First-principles data

PtPb2 (Fm-3m) by DFT-LDA → min. optical phonon freq. at Γ (imag. as negative) 100.5 cm-1
rhombohedral ordered GaP0.6Sb0.4 (#160), biaxially strained by +3% in the (11-20) plane by PET-OMat-S (machine-learned potential) → min. optical phonon freq. at Γ (imag. as negative) 36.13 cm-1
cubic MgLaCu2 (#225), +3.6% (111) biaxial strain, out-of-plane dimension fixed by r2SCAN meta-GGA → min. optical phonon freq. at Γ (imag. as negative) 39.76 cm-1
orthorhombic HfMg5 (#65) by PET-MAD-S 1.6 (machine-learned potential) → min. optical phonon freq. at Γ (imag. as negative) 145.7 cm-1
tetragonal LaScCu2 (#123) by HSE06 hybrid DFT → min. optical phonon freq. at Γ (imag. as negative) 74.26 cm-1
orthorhombic SnWO5 (#38) by MACE-MPA-0 (machine-learned potential) → min. optical phonon freq. at Γ (imag. as negative) -60.82 cm-1
YSi (Cmcm), on the lattice of LuSi by HISS → min. optical phonon freq. at Γ (imag. as negative) 175.3 cm-1
orthorhombic WVSiGe3 (#38) by PET-OMat-S (machine-learned potential) → min. optical phonon freq. at Γ (imag. as negative) 129.1 cm-1